Computed values

compound & case & functional & remark & gallium-71 quadrupolar coupling C_Q [MHz] \\
\hline
amorphous InGaZnO4 quenched at 270 K/ps & Ga atom (bonded to 4 O; 3.44 Å from the defect) at interstitial H (charge -1; as H on metal; nearest metals Ga at 1.6 Å, Zn at 3.0 Å, In at 3.0 Å, Zn at 3.1 Å and Ga at 3.2 Å) & LAK on r2SCAN geometries & such values missed their lab check; a learned potential made the glass; usually not the lowest form at this charge; includes a lasting rearrangement of the glass & 17.8 \\